Task: estimate the r2SCAN+DMFT at 600 K with a fixed double counting, paramagnetic result for ordered CrMn2Ge0.5Si0.5C (space group I-42m).
Answer: paramagnet's gap by DMFT 0.0 eV, instantaneous local moment by DMFT 2.25 μB and lasting local moment by DMFT 1.17 μB

Task: estimate the PBEsol+DMFT at 600 K with J = 0.2 eV and a fixed double counting, paramagnetic result for NiPd2 (space group Immm) (j: 0.2, double counting: fixed, bands: pbesol, kelvin: 600).
Answer: paramagnet's gap by DMFT 0.0 eV, mass enhancement by DMFT 2.00, electronic heat capacity coefficient γ by DMFT, per formula unit 32.6 mJ/(mol K²), paramagnet's largest lasting local moment along one axis by DMFT 0.60 μB and largest instantaneous local moment along one axis by DMFT 1.03 μB

Q: What does PBEsol+DMFT at 600 K with a fixed double counting, paramagnetic give for Mo2MnRu3Al2 (space group Pn-3m) (double counting: fixed, bands: pbesol, kelvin: 600)?
A: The paramagnet's gap by DMFT is 0.0 eV, the mass enhancement by DMFT is 1.23, the electronic heat capacity coefficient γ by DMFT, per formula unit is 8.6 mJ/(mol K²), the paramagnet's largest lasting local moment along one axis by DMFT is 0.42 μB and the largest instantaneous local moment along one axis by DMFT is 2.03 μB.

Task: estimate the PBEsol+DMFT at 600 K with a fixed double counting, paramagnetic result for Cr5CoGa2 (space group P4/mmm) (double counting: fixed, bands: pbesol, kelvin: 600).
Answer: paramagnet's gap by DMFT 0.0 eV, mass enhancement by DMFT 1.94, electronic heat capacity coefficient γ by DMFT, per formula unit 32.7 mJ/(mol K²), lasting local moment by DMFT 1.18 μB and instantaneous local moment by DMFT 2.43 μB